Computed values

r²SCAN+rVV10 predicts that the reaction O-H* + MoCl5 → O-MoCl4* + HCl at a full inhibitor layer of hexafluoroacetylacetone (enol) (bound by Hhfac + OH* → C5HO2F6* + H2O; 2.7 per nm²), less one molecule per cell, on a-Al2O3 (7.2 OH/nm²) (1.11 nm² cell) (remark: one patch of a glass that a learned potential made; the slab has a lower form) has a H–Cl distance of the forming or breaking bond in the activated complex of 1.50 Å, a Mo–O distance of the forming or breaking bond in the activated complex of 1.84 Å, a transition-state O···H separation, minimum of 3 reacting pairs of 0.98 Å, a reacting O-H distance at the transition state, longest of 3 of 2.08 Å and a Mo–Cl distance of the forming or breaking bond in the activated complex of 2.68 Å.
r²SCAN+rVV10 predicts that the reaction O-H* + MoCl5 → O-MoCl4* + HCl at a full inhibitor layer of aniline (bound by aniline + OH* → C6H6N* + H2O; 4.2 per nm²) on a-HfO2 (6.7 OH/nm²) (1.19 nm² cell) (remark: one patch of a glass that a learned potential made) has a H–Cl distance of the forming or breaking bond in the activated complex of 1.35 Å, a Mo–O distance of the forming or breaking bond in the activated complex of 1.97 Å, an O–H distance of the forming or breaking bond in the activated complex of 1.61 Å and a Mo–Cl distance of the forming or breaking bond in the activated complex of 2.86 Å.
r²SCAN+rVV10 gives the reaction [C4H9O3P]H* + MoCl5 → [C4H9O3P]MoCl4* + HCl at a full inhibitor layer of butylphosphonic acid (bound by BuPO3H2 + OH* → PC4H10O3* + H2O; 0.7 per nm²) on methylated a-SiO2 representing SiOCH, with surface densities of 2.8 nm⁻² for Si-CH3 and 1.4 nm⁻² for OH (1.45 nm² cell) (remark: one patch of a glass that a learned potential made; the slab may have a lower form) a H–Cl distance of the forming or breaking bond in the activated complex of 1.39 Å, a Mo–O distance of the forming or breaking bond in the activated complex of 1.98 Å, an O–H distance of the forming or breaking bond in the activated complex of 1.42 Å and a Mo–Cl distance of the forming or breaking bond in the activated complex of 3.82 Å.
r²SCAN+rVV10 gives the reaction O-H* + HfCl4 → O-HfCl3* + HCl at a full inhibitor layer of 3-hexyne (bound by hexyne + H* → C6H11*; 2.8 per nm²), less one molecule per cell, on Cu2O(100) with 5.6 bridging OH/nm² (model of native copper oxide) (1.43 nm² cell) (remark: an unconfirmed saddle; other bonds change too) a H–Cl distance of the forming or breaking bond in the activated complex of 1.38 Å, a Hf–O distance of the forming or breaking bond in the activated complex of 2.00 Å, an O–H distance of the forming or breaking bond in the activated complex of 1.53 Å and a Hf–Cl distance of the forming or breaking bond in the activated complex of 2.91 Å.